Compound	Symmetry	Theory	Energy to give off solid Te by the RPA [eV per Te atom]
Bi2MgTe4	R-3m	the RPA on a reaction (on r2SCAN's orbitals)	0.33
defect chalcopyrite HgGa$_{2}$Te$_{4}$	-	the RPA on a reaction (on r2SCAN's orbitals)	0.44